| formula | space group | theory | volume per atom [Å^3/atom] |
|---|---|---|---|
| Ta4CrRu3 | P4/mmm | r2SCAN | 15.4 |
| InPt$_7$Ca$_2$P$_3$ | I-4m2 | r2SCAN | 17.1 |
| IrFeZrHf | F-43m | r2SCAN | 17.0 |
| Zr2Rh4Ga3 | C2/m | r2SCAN | 15.6 |
| UO$_2$At | Cmcm | r2SCAN+rVV10 | 23.7 |
| Cu$_2$MgCa$_2$ | C2/c | r2SCAN | 23.1 |
| MnCu$_2$Na$_2$Te$_4$ | C2/m | r2SCAN | 24.9 |
| K2TlPaF8 | I-4m2 | r2SCAN | 18.0 |